Calculated properties

Formula & Space group & Functional & V/N [A^3/atom] \\
\hline
B$_{6}$ScV$_{2}$ & P6/mmm & r2SCAN meta-GGA & 8.4 \\